DFT results

| formula | system | functional | remark | result |
|---|---|---|---|---|
| gas-phase unimolecular decomposition of the P(O)H$_{2}$ cation to PH$_{2}$ + O⁺ | - | ωB97M-V//ωB97X-D3(BJ) | not checked against measurements | dissociation energy at 0 K 9.51 eV |
| MoSi$_{2}$ (molybdenum silicide) | ledge along [1$\bar{1}$0] on the (110)-oriented surface, C11b structure, unreconstructed, one layer high, from the vicinal (2 2 -1) surface with terraces 15.6 Å wide, third lowest-energy edge termination in PBEsol at midway chemical potentials, whose least coordinated atom is Mo with 5 neighbours, with 1 fewer Si atom per period than the crystal and its terraces would have, for the Mo atom with 9 neighbours within 3.13 Å | GGA-PBEsol | - | outward displacement from the bulk position normal to the vicinal surface -0.05 Å; average change from bulk in the lengths of bonds to neighboring atoms -0.6 %; centre of the occupied d band (ε$_{d}$ − E$_{F}$) -2.54 eV |
| H$_{2}$(ads) on Si$_{0.5}$Ge$_{0.5}$(100)-(2×1)-Cl, with two Cl per dimer, one on each atom | coverage 0.82 per nm², intact | ωB97M-V//r2SCAN+rVV10 | not checked against measurements; one random arrangement of the alloy | E$_{slab}$+ads − E$_{slab}$ − E$_{ads}$,free -0.05 eV |
| pair of neutral S and K atoms in vacuum | lowest electronic state found, classical scattering by the repulsive part of the potential, by centre-of-mass energy | scalar-relativistic LDA | not checked against measurements | transport cross section at 100 eV 3.34 Å²; transport cross section at 300 eV 1.94 Å²; transport cross section at 1000 eV 0.843 Å²; transport cross section at 3000 eV 0.365 Å² |